## manganese ditelluride (P-3m1, no. 164)
r2SCAN+rVV10 results
net spin moment: 1.05 μB/atom

## D019 WCo3 (P63/mmc)
DFT (LDA) results
net spin moment: 0.15 μB/atom

## DyPtSi3 (I4mm, no. 107)
LDA+U results
net spin moment: 0.87 μB/atom

## LiMn3S4F2 (P-3m1, no. 164)
r2SCAN+rVV10 results
net spin moment: 1.20 μB/atom